compound, symmetry, case, functional, remark, "formation energy relative to that of off-center Cl on Al's site, at the 2d Al site [eV]"
Cu₂Al₃, "P-3m1, #164", "Cl at a vacancy of Cu near Cu on Al's site, replacing one 2d Al atom", GGA-PBEsol, not checked against measurements, -0.23